Computed values

Task: estimate the HSE06 result for potassium hexafluorohafnate (space group Fm3̄m).
Answer: electronic permittivity 1.93, refractive index 1.39, birefringence 0.000, reflectance below the gap 0.026 and electronic polarisability 8.68 Å³ per formula unit
In experiments on K2HfF6 (monoclinic, C2/c), the refractive index is 1.449 (single crystal, least principal value).